Calculated properties

According to r²SCAN, Mg$_{6}$CaBa$_{5}$ (Immm) has a real part of the dielectric constant at a wavelength of 633 nm of -3.3 and an absorptive part ε$_{2}$ of the complex permittivity for 633 nm light of 14.

At the r²SCAN level, Al$_{9}$Ni$_{2}$La (P6/mmm) shows a real part of the dielectric constant at a wavelength of 633 nm of -6.8 and an absorptive part ε$_{2}$ of the complex permittivity for 633 nm light of 31.

According to r²SCAN, K (Cmcm) has a real part of the dielectric constant at a wavelength of 633 nm of -3.4 and an absorptive part ε$_{2}$ of the complex permittivity for 633 nm light of 0.28.

At the r²SCAN level, BiSnPd$_{2}$La (P4/nmm) shows a real part of the dielectric constant at a wavelength of 633 nm of -0.66 and an absorptive part ε$_{2}$ of the complex permittivity for 633 nm light of 16.

At the r²SCAN level, GaCuY$_{2}$ (P4/mmm) shows a real part of the dielectric constant at a wavelength of 633 nm of 1.7 and an absorptive part ε$_{2}$ of the complex permittivity for 633 nm light of 17.

At the r²SCAN level, AlRh$_{5}$Zr$_{2}$B$_{2}$ (P4/mbm) shows a real part of the dielectric constant at a wavelength of 633 nm of 3.3 and an absorptive part ε$_{2}$ of the complex permittivity for 633 nm light of 21.

According to r²SCAN, Sn$_{4}$NiCa (Cmcm) has a real part of the dielectric constant at a wavelength of 633 nm of -7.3 and an absorptive part ε$_{2}$ of the complex permittivity for 633 nm light of 26.

At the r²SCAN level, Ga$_{6}$La$_{2}$Ca (P6/mmm) shows a real part of the dielectric constant at a wavelength of 633 nm of 1.3 and an absorptive part ε$_{2}$ of the complex permittivity for 633 nm light of 14.

According to r²SCAN, Zn$_{3}$Au$_{4}$Sr$_{2}$Si (P$\bar{4}$m2) has a real part of the dielectric constant at a wavelength of 633 nm of -12 and an absorptive part ε$_{2}$ of the complex permittivity for 633 nm light of 22.

At the r²SCAN level, Sc5Ni4Cu (P4/mmm) shows a real part of the dielectric constant at a wavelength of 633 nm of -1.1 and an absorptive part ε$_{2}$ of the complex permittivity for 633 nm light of 6.0.

According to r²SCAN, YbBe2H6 (P-1) has a real part of the dielectric constant at a wavelength of 633 nm of 3.4 and an absorptive part ε$_{2}$ of the complex permittivity for 633 nm light of 1.8.

According to r²SCAN+rVV10, MgYCa$_{2}$Te$_{4}$ (P2/m) has a real part of the dielectric constant at a wavelength of 633 nm of 5.0 and an absorptive part ε$_{2}$ of the complex permittivity for 633 nm light of 1.0.